DFT results

| Compound | Symmetry | Case | Theory | Remark | Result |
|---|---|---|---|---|---|
| NbSi2 | P6222 | free-standing 0.78 nm thick (10-11) film, 20 atomic layers, both faces Si-terminated and cut 0.67 Å above the next Si layer, 300 K, current along [1-210] | PBEsol + non-self-consistent spin-orbit coupling on rescaled r2SCAN geometries | not checked against measurements; partly reconstructed from the ideal cut | width-normalized ballistic conductance at ΔEF = -0.2 eV 2.08 G₀/nm; width-normalized ballistic conductance at ΔEF = -0.1 eV 1.61 G₀/nm; width-normalized ballistic conductance at ΔEF = +0.1 eV 1.62 G₀/nm; width-normalized ballistic conductance at ΔEF = +0.2 eV 1.26 G₀/nm |
| TaC (tantalum monocarbide) | Fm-3m, cubic | freestanding 1.16 nm thick membrane with (111) surface orientation, made, 9 atomic layers, both faces Ta-terminated, 300 K, current along [10-1] | PBEsol + non-self-consistent spin-orbit coupling on rescaled r2SCAN geometries | not checked against measurements | width-normalised Sharvin conductance GSh/W 5.92 G₀/nm; ballistic conductance per unit area 0.397 ×10¹⁵ S/m²; bulk-normalized ballistic conductance per area 0.368; electrical conductivity normalized to the bulk value for the same constant relaxation time 0.143 |
| Pd2Al3 | P-3m1, trigonal | freestanding 0.44 nm thick membrane with (10-10) surface orientation, made, 4 atomic layers, both faces Al-terminated, 300 K, current along [0001] | PBEsol on rescaled r2SCAN geometries | not checked against measurements; very sensitive to the Fermi level | width-normalized ballistic conductance at ΔEF = -0.2 eV 1.04 G₀/nm; width-normalized ballistic conductance at ΔEF = -0.1 eV 0.777 G₀/nm; width-normalized ballistic conductance at ΔEF = +0.1 eV 1.77 G₀/nm; width-normalized ballistic conductance at ΔEF = +0.2 eV 1.92 G₀/nm |
| NbAs (niobium arsenide) | I41md, tetragonal | freestanding 1.13 nm thick membrane with (112) surface orientation, made, 10 atomic layers, unlike faces with the top one Nb-terminated, with 3.2 Cl atoms/nm² adsorbed in an ordered layer on the top face, 300 K, current along [1-10] | PBEsol on rescaled r2SCAN geometries | not checked against measurements; functionals differ widely on its moments | width-normalised Sharvin conductance GSh/W 2.75 G₀/nm; ballistic conductance per unit area 0.190 ×10¹⁵ S/m²; bulk-normalized ballistic conductance per area 3.08; electrical conductivity normalized to the bulk value for the same constant relaxation time 1.08; relative contribution of the majority spin channel to the total ballistic conductance 52 %; ballistic conductance normalized to the clean-film value in the same crystallographic direction 0.773 |